Computed values

HfW3N2 (P4mm), Bi substituting for W (site 3 of 3), 4.17% Bi; DFT (r2SCAN) (remark: doubtful: the cell's symmetry or starting geometry may have kept it from a lower structure); mean distance from the doped site to its 5 nearest neighbours 2.487 Å
tetragonal SrCuPtGe₂ (I4̄m2); PET-OMAD-S (machine-learned potential); elastic constant C11 147.6 GPa; elastic constant C12 28.12 GPa; elastic constant C13 65.09 GPa; elastic constant C33 129.2 GPa; elastic constant C44 -0.04 GPa
trigonal Cu₃Al (P3m1), (112̄0) facet, 6.6 Å film; DFT (PBEsol); surface energy 1.50 J/m²
Co3AuSn2 (P-3m1), (10-10) surface, 7.5 Å film; DFT (r2SCAN); work function 4.61 eV
NbIrCu4 (F-43m), neutral Ir vacancy, 24-atom cell; hybrid DFT (HSE06); density of states within about 0.4 eV of the Fermi level 0.327 states/eV per atom
rhombohedral Al₂PAs (R3̄m); DFT-LDA; density of states within about 0.4 eV of the Fermi level 0.332 states/eV per atom
zinc-blende CdSe (F-43m); sX-LDA; computed widest gap near the Fermi level 1.229 eV; computed gap between filled and empty levels 1.229 eV [expt.: band gap = 1.7 eV (zincblende, 300 K)]
In4Se3S (Pm), sheet, 2 layers; DFT-LDA (remark: doubtful); ionization potential 5.93 eV
B20 PtAl (P2₁3), zinc-for-platinum substitution, 1 in 16; DFT (PBEsol); lattice constant a 4.875 Å; mean distance from the doped site to its 7 nearest neighbours 2.686 Å; change in volume per atom 0.395 %
MgZn4O5 (R3m), N substituting for O (site 2 of 5), 1 in 20; DFT (r2SCAN); lattice constant a 3.221 Å; lattice constant c 39.55 Å; mean distance from the doped site to its 4 nearest neighbours 1.941 Å; change in volume per atom -0.146 %
tetragonal HfTiGe (P4/nmm), niobium-for-hafnium substitution, 1 in 8; DFT (PBEsol); density of states within about 0.4 eV of the Fermi level 0.738 states/eV per atom
trigonal Hf₅ZrC₄N₂ (P3m1), neutral carbon on the nitrogen site (site 1 of 2), 48-atom cell, from the pure elements; DFT (r2SCAN); defect formation energy 1.66 eV
tetragonal Co₃Al₂Si (P4/mmm); DFT (PBEsol); energy of formation -0.63 eV per atom
monoclinic Ta₂W₄Mo (Cm), (010) facet, 6.7 Å film; vdW-DF-C09 (remark: doubtful: it includes the strain energy of another functional's geometry); surface energy 3.78 J/m²
hexagonal Ti₂Sn (P6₃/mmc), zinc-for-tin substitution, 1 in 12; DFT (r2SCAN); lattice constant a 4.709 Å; lattice constant c 5.618 Å; mean distance from the doped site to its 11 nearest neighbours 2.870 Å; change in volume per atom -0.900 %
tetragonal La₂Au₂Al (P4/mbm), (101) facet, 10.8 Å film; hybrid DFT (HSE06); computed band gap 0.00 eV
PH4Br (P4/nmm), sheet, 2 layers; rVV10; electron affinity 3.62 eV
cubic Ba₄MgCd₃ (Im3̄m); hybrid DFT (HSE06); bulk modulus 18 GPa
SrMn2Sb2 (P-3m1); HISS; computed widest gap near the Fermi level 1.142 eV; computed gap between filled and empty levels 1.142 eV; largest spin moment on one atom 4.608 μB
tetragonal Ru₄IrNiAl₄ (P4mm), (110) facet, 8.3 Å film; DFT (r2SCAN); mean distance to the nearest neighbour 2.508 Å; distance between the film's outermost nuclei 6.430 Å; shortest distance between two atoms 2.368 Å
La3FeGa3Ge2 (P-62m); r2SCAN+rVV10; energy of formation -0.61 eV per atom
tetragonal MgTaN₂ (I4₁/amd); DFT-LDA; density of states within about 0.4 eV of the Fermi level 0.203 states/eV per atom
orthorhombic InAl₇As₈ (Pmm2), neutral arsenic-site vacancy (site 5 of 6), 32-atom cell; hybrid DFT (HSE06) (remark: doubtful); computed widest gap near the Fermi level 0.614 eV; net spin moment of the cell 1 μB
monoclinic BaPdO₃ (C2/m), (100) facet, 9.7 Å film; r2SCAN+SOC; electron affinity 2.17 eV
rhombohedral Ru₅Rh (R32), (101̄0) facet, 5.4 Å film; DFT (r2SCAN); surface energy 3.45 J/m²
LaFeGe3 (I4mm), (100) surface, 8.6 Å film; DFT (r2SCAN); spin polarisation near the Fermi level -46.37 %; largest spin moment on one atom 2.554 μB
orthorhombic Lu₂ZrTiO₇ (Imma); DFT (PBEsol); median energy of the optical transitions 7.638 eV; hole mass (harmonic mean over directions) 1.103 m_e
Mn2B (I4/mcm), Mo substituting for Mn, 1 in 16; SOGGA (remark: doubtful: it includes the strain energy of another functional's geometry); substitution energy 0.82 eV
orthorhombic Hf₂TiN (Immm); DFT (PBEsol); density of states within about 0.2 eV of the Fermi level 0.610 states/eV per atom; mean Fermi velocity 3.313 10⁵ m/s
cubic lutetium stannate (Fd3̄m), titanium-for-lutetium substitution, 1 in 8; DFT (r2SCAN); substitution energy 3.23 eV
trigonal Co₇Ni₂Cu (P3m1), palladium-for-nickel substitution (site 2 of 2), 12.5% Pd; DFT (r2SCAN); lattice constant a 2.482 Å; lattice constant c 20.37 Å; mean distance from the doped site to its 12 nearest neighbours 2.519 Å; change in volume per atom 1.260 %
HfTaNb (P3m1), (11-20) surface, 11.7 Å film; r2SCAN+SOC (remark: doubtful: it includes the strain energy of another functional's geometry); surface energy 2.21 J/m²